Task: estimate the HSE result for monoclinic Mg3Zn2STe4 (#8) (on the lattice of Cd3Zn2STe4).
Answer: theoretical minimum direct band gap 2.453 eV